InMnAgTe₃ (space group Cm) / r²SCAN+rVV10 shifted to the HSE06 gap / n(0) 2.86 / high-frequency dielectric constant 8.16 / index of refraction n for 589 nm light 3.35 / Δn(λ → ∞) 0.056 / optical birefringence at 589 nm 0.612 / threshold energy for direct absorption of 1 per micrometer 1.52 eV
Zn₂PdY (space group Cmcm) / r2SCAN meta-GGA / ε1 at 633 nm -9.0 / optical dielectric constant (imaginary part, 633 nm) 14